compound  symmetry  functional  spin-splitting energy ΔE (VB) [meV]  valence-band spin-splitting coefficient α [eV Å]  conduction band spin-splitting energy [meV]  conduction-band spin-splitting coefficient α [eV Å]
Na3Tl3CdCl8  No. 166  r2SCAN + SOC  0.00  0.00  0.00  0.00